First-principles data

Task: estimate the rev-vdW-DF2 result for an In_Pd center in Ir2Pd (I4/mmm, no. 139) (doped with 11.1% indium and biaxially strained by -0.8% in the (001) plane).
Answer: D(E) averaged from about 0.4 eV below to about 0.4 eV above EF 1.087 states/eV per atom

Task: estimate the DFT-PBEsol result for an Al_Ga center in theta-CuGa2 (P4/mmm, no. 123) (25% Al doping).
Answer: D(E) averaged from about 0.4 eV below to about 0.4 eV above EF 0.255 states/eV per atom